First-principles data

compound	symmetry	functional	E$_{form}$ [eV per atom]
Mg2Co2O(OH)7	Pm	r2SCAN	-1.5
NiCoO$_6$H$_6$	P1	r2SCAN+U+rVV10	-1.1